Computed values

Formula	Theory	Relative energy (starting structure = 0) [eV]
SiC: 4H-SiC with 1 B and 1 N added, and 1 C removed, structure 85a268	PBEsol	-0.45
Ru: the Ru(0001) surface with 3 N and 2 H added, structure c25df6	PBEsol	-0.23